{"formula": "Cu", "sg": "Fm3̄m, #225", "case": "Pb solute atom at the (111) surface, Pb_Cu substitution in the A-step edge row, unreconstructed (557) vicinal with 12.4 Å wide terraces, 1 Pb per 7.6 Å of step", "xc": "DFT (PBEsol)", "height relative to the unrelaxed step edge [Å]": 0.43, "Δx from the unrelaxed step edge (+x towards the lower terrace) [Å]": 0.22, "minimum Pb-Cu distance [Å]": 2.65}
{"formula": "AlRu", "sg": "Pm3̄m, #221", "case": "adsorbed H* on the (110) facet, (5 4 1̄) vicinal, unreconstructed, [11̄1] step direction, terrace width 10.9 Å, 1 H/10.3 Å of step, H at step with 1 Ru(foot) + 1 Ru(terrace) neighbours", "xc": "DFT (PBEsol)", "adsorbate height above the unrelaxed step edge (lower of 2 distinct values) [Å]": -1.03, "maximum of the 2 distinct heights above the unrelaxed step edge [Å]": -1.00, "Δx from the unrelaxed step edge toward the lower terrace, lowest of 2 distinct values [Å]": 2.32, "offset from the unrelaxed step edge towards the lower terrace, higher of its 2 distinct values [Å]": 2.63, "minimum H-Ru distance [Å]": 1.77}
{"formula": "NiAl", "sg": "Pm-3m", "case": "adsorbed atomic C on the (110) surface, unreconstructed, with the step along [1-11], on the vicinal (5 4 -1) surface with terraces 10.5 Å wide, one C per 9.9 Å of step, with C at the step, bonded to 1 Ni of the step's edge, 1 Ni of the terrace, 1 Ni of the step's foot and 1 Al of the step's foot", "xc": "DFT (PBEsol)", "height relative to the unrelaxed step edge [Å]": -0.74, "Δx from the unrelaxed step edge (+x towards the lower terrace) [Å]": 1.93, "minimum C-Ni distance [Å]": 1.85}